| formula | space group | case | method | remark | E_surf [J m⁻²] |
|---|---|---|---|---|---|
| In2VO5 | Cmcm | (001) surface, 10.3 Å film | DFT-HSE06 | doubtful: it includes the strain energy of another functional's geometry | 0.50 |
| Ca3Mg2Al7 | No. 12 | (100) surface plane, 4.6 Å film | DFT-HSE06 | doubtful: it includes the strain energy of another functional's geometry | 0.86 |
| Sr2Ag | Pnma | (100) surface, 8.8 Å film | DFT (LDA) | doubtful: it includes the strain energy of another functional's geometry | 0.51 |
| VCr2Mn | No. 139 | (100) surface plane, 8.0 Å film | DFT-HSE06 | doubtful: it includes the strain energy of another functional's geometry | 3.74 |
| Cs2BiF6 | No. 164 | (10-10) surface plane, 5.6 Å film | r2SCAN+SOC | doubtful: it includes the strain energy of another functional's geometry | 0.19 |
| NiCu3 | Pmmn | (001) surface, 12.9 Å film | EAM (force field) | - | 2.23 |
| BaPdAlSi2 | No. 119 | (100) surface plane, 6.4 Å film | PET-OMAD-S (machine-learned potential) | - | 0.89 |
| InGa3PSb3 | No. 1 | (010) surface plane, 10.7 Å film | DFT-HSE06 | doubtful: it includes the strain energy of another functional's geometry | 0.44 |